Calculated properties

| Crystal | System | Method | Remark | Result |
|---|---|---|---|---|
| an isolated pair of neutral Cl and Y atoms | lowest electronic state found, spin-unrestricted | scalar-relativistic LDA | unlike r2SCAN's | net number of unpaired spins (1 Å apart) 2; net number of unpaired spins (1.1 Å apart) 2; net number of unpaired spins (1.2 Å apart) 2; net number of unpaired spins (1.3 Å apart) 0.00 |
| He–B pair (neutral atoms, isolated) | for the lowest-energy unrestricted determinant found | scalar-relativistic r2SCAN | - | net number of unpaired spins (0.6 Å apart) 3; net number of unpaired spins (0.7 Å apart) 3; net number of unpaired spins (0.8 Å apart) 3; net number of unpaired spins (0.9 Å apart) 3; net number of unpaired spins (1 Å apart) 1; net number of unpaired spins (1.1 Å apart) 1 |
| Rb–Tc pair (neutral atoms, isolated) | for the lowest-energy unrestricted determinant found | scalar-relativistic r2SCAN | - | net number of unpaired spins (0.9 Å apart) 0.00; net number of unpaired spins (1 Å apart) 0.00; net number of unpaired spins (1.1 Å apart) 2; net number of unpaired spins (1.2 Å apart) 2; net number of unpaired spins (1.3 Å apart) 2; net number of unpaired spins (1.4 Å apart) 2 |
| Cd–Te pair (neutral atoms, isolated) | for the lowest-energy unrestricted determinant found | scalar-relativistic r2SCAN | spin-contaminated, so the true ground state's may differ | net number of unpaired spins (0.9 Å apart) 0.00 |
| He–N pair (neutral atoms, isolated) | for the lowest-energy unrestricted determinant found | scalar-relativistic r2SCAN | - | net number of unpaired spins (2 Å apart) 3; net number of unpaired spins (2.2 Å apart) 3; net number of unpaired spins (2.4 Å apart) 3; net number of unpaired spins (2.6 Å apart) 3 |
| Cr–Mn pair (neutral atoms, isolated) | for the lowest-energy unrestricted determinant found | scalar-relativistic r2SCAN | spin-contaminated, so the true ground state's may differ | net number of unpaired spins (0.2 Å apart) 3; net number of unpaired spins (1.4 Å apart) 1; net number of unpaired spins (1.5 Å apart) 1; net number of unpaired spins (1.6 Å apart) 1; net number of unpaired spins (1.8 Å apart) 1; net number of unpaired spins (2 Å apart) 1 |
| an isolated pair of neutral Ar and Tc atoms | lowest electronic state found, spin-unrestricted | scalar-relativistic r2SCAN | - | net number of unpaired spins (1.2 Å apart) 3; net number of unpaired spins (1.3 Å apart) 3; net number of unpaired spins (1.4 Å apart) 3; net number of unpaired spins (1.5 Å apart) 3; net number of unpaired spins (1.6 Å apart) 3; net number of unpaired spins (1.8 Å apart) 3 |
| Rh–In pair (neutral atoms, isolated) | for the lowest-energy unrestricted determinant found | scalar-relativistic Hartree-Fock | unlike r2SCAN's | net number of unpaired spins (0.45 Å apart) 6; net number of unpaired spins (1.3 Å apart) 2; net number of unpaired spins (1.5 Å apart) 2; net number of unpaired spins (1.8 Å apart) 2; net number of unpaired spins (2 Å apart) 2 |
| an isolated pair of neutral Ar and Ag atoms | lowest electronic state found, spin-unrestricted | scalar-relativistic r2SCAN | - | net number of unpaired spins (0.6 Å apart) 1; net number of unpaired spins (0.7 Å apart) 1; net number of unpaired spins (0.8 Å apart) 1; net number of unpaired spins (0.9 Å apart) 1; net number of unpaired spins (1 Å apart) 1; net number of unpaired spins (1.1 Å apart) 1 |
| Mg–Zn pair (neutral atoms, isolated) | for the lowest-energy unrestricted determinant found | scalar-relativistic ωB97M-V | unlike r2SCAN's | net number of unpaired spins (1.6 Å apart) 0.00 |
| Au–Hg pair (neutral atoms, isolated) | for the lowest-energy unrestricted determinant found | scalar-relativistic r2SCAN | - | net number of unpaired spins (2 Å apart) 1; net number of unpaired spins (2.2 Å apart) 1; net number of unpaired spins (2.4 Å apart) 1; net number of unpaired spins (2.6 Å apart) 1 |
| Cl–Hg pair (neutral atoms, isolated) | for the lowest-energy unrestricted determinant found | scalar-relativistic PBE0 | unlike r2SCAN's | net number of unpaired spins (0.35 Å apart) 1; net number of unpaired spins (0.4 Å apart) 1 |
| an isolated pair of neutral In and Re atoms | lowest electronic state found, spin-unrestricted | scalar-relativistic r2SCAN | - | net number of unpaired spins (0.4 Å apart) 4; net number of unpaired spins (0.45 Å apart) 2; net number of unpaired spins (0.7 Å apart) 0.00; net number of unpaired spins (0.8 Å apart) 0.00; net number of unpaired spins (0.9 Å apart) 2; net number of unpaired spins (1 Å apart) 2 |
| Si–Tc pair (neutral atoms, isolated) | for the lowest-energy unrestricted determinant found | scalar-relativistic r2SCAN | - | net number of unpaired spins (0.5 Å apart) 1; net number of unpaired spins (0.6 Å apart) 1; net number of unpaired spins (0.7 Å apart) 1; net number of unpaired spins (0.8 Å apart) 1; net number of unpaired spins (0.9 Å apart) 1; net number of unpaired spins (1 Å apart) 1 |
| Na–Sr pair (neutral atoms, isolated) | for the lowest-energy unrestricted determinant found | scalar-relativistic r2SCAN | - | net number of unpaired spins (0.5 Å apart) 1; net number of unpaired spins (0.6 Å apart) 1; net number of unpaired spins (0.7 Å apart) 3; net number of unpaired spins (0.8 Å apart) 3; net number of unpaired spins (0.9 Å apart) 1; net number of unpaired spins (1 Å apart) 1 |
| Sr–La pair (neutral atoms, isolated) | for the lowest-energy unrestricted determinant found | scalar-relativistic PBE0 | unlike r2SCAN's | net number of unpaired spins (2.4 Å apart) 1 |
| an isolated pair of neutral Kr and Os atoms | lowest electronic state found, spin-unrestricted | scalar-relativistic ωB97M-V | unlike r2SCAN's | net number of unpaired spins (0.35 Å apart) 0.00; net number of unpaired spins (2.2 Å apart) 2 |
| Ar–Ta pair (neutral atoms, isolated) | for the lowest-energy unrestricted determinant found | scalar-relativistic LDA | unlike r2SCAN's | net number of unpaired spins (0.6 Å apart) 1; net number of unpaired spins (0.8 Å apart) 1; net number of unpaired spins (2.2 Å apart) 3 |
| Se–Te pair (neutral atoms, isolated) | for the lowest-energy unrestricted determinant found | scalar-relativistic Hartree-Fock | unlike r2SCAN's | net number of unpaired spins (0.35 Å apart) 2; net number of unpaired spins (0.4 Å apart) 2; net number of unpaired spins (0.6 Å apart) 2 |
| Mg–Pd pair (neutral atoms, isolated) | for the lowest-energy unrestricted determinant found | scalar-relativistic r2SCAN | spin-contaminated, so the true ground state's may differ | net number of unpaired spins (1.1 Å apart) 0.00; net number of unpaired spins (1.2 Å apart) 0.00 |
| neutral S atom interacting with a second neutral S atom in vacuum | for the lowest-energy unrestricted determinant found | scalar-relativistic r2SCAN | spin-contaminated, so the true ground state's may differ | net number of unpaired spins (0.4 Å apart) 0.00; net number of unpaired spins (0.45 Å apart) 0.00; net number of unpaired spins (0.5 Å apart) 0.00; net number of unpaired spins (0.6 Å apart) 0.00; net number of unpaired spins (0.7 Å apart) 0.00 |
| P–V pair (neutral atoms, isolated) | for the lowest-energy unrestricted determinant found | scalar-relativistic r2SCAN | - | net number of unpaired spins (1.1 Å apart) 4; net number of unpaired spins (1.2 Å apart) 4; net number of unpaired spins (1.3 Å apart) 4; net number of unpaired spins (1.4 Å apart) 4; net number of unpaired spins (1.5 Å apart) 2; net number of unpaired spins (1.6 Å apart) 2 |
| Ar–Kr pair (neutral atoms, isolated) | for the lowest-energy unrestricted determinant found | scalar-relativistic r2SCAN | - | net number of unpaired spins (0.5 Å apart) 2; net number of unpaired spins (0.6 Å apart) 2; net number of unpaired spins (0.7 Å apart) 2; net number of unpaired spins (0.8 Å apart) 2; net number of unpaired spins (0.9 Å apart) 2; net number of unpaired spins (1 Å apart) 2 |
| K–Rb pair (neutral atoms, isolated) | for the lowest-energy unrestricted determinant found | scalar-relativistic r2SCAN | - | net number of unpaired spins (3.5 Å apart) 0.00 |
| Si–W pair (neutral atoms, isolated) | for the lowest-energy unrestricted determinant found | scalar-relativistic MP2 | unlike r2SCAN's | net number of unpaired spins (1 Å apart) 0.00; net number of unpaired spins (1.8 Å apart) 2; net number of unpaired spins (2 Å apart) 0.00; net number of unpaired spins (2.2 Å apart) 0.00 |
| Cs–Ta pair (neutral atoms, isolated) | for the lowest-energy unrestricted determinant found | scalar-relativistic r2SCAN | - | net number of unpaired spins (1.6 Å apart) 4; net number of unpaired spins (1.8 Å apart) 4; net number of unpaired spins (2 Å apart) 4; net number of unpaired spins (2.2 Å apart) 6; net number of unpaired spins (2.4 Å apart) 6; net number of unpaired spins (2.6 Å apart) 4 |
| O–Kr pair (neutral atoms, isolated) | for the lowest-energy unrestricted determinant found | scalar-relativistic r2SCAN | spin-contaminated, so the true ground state's may differ | net number of unpaired spins (0.25 Å apart) 0.00; net number of unpaired spins (0.4 Å apart) 0.00 |
| Ge–La pair (neutral atoms, isolated) | for the lowest-energy unrestricted determinant found | scalar-relativistic Hartree-Fock | unlike r2SCAN's | net number of unpaired spins (2.4 Å apart) 3 |